Simulation summary

compound; symmetry; case; functional; remark; substitution energy [eV]
zinc-blende GaAs; F-43m; Zn substituting for Ga, 1 in 16; PBE; doubtful; 0.58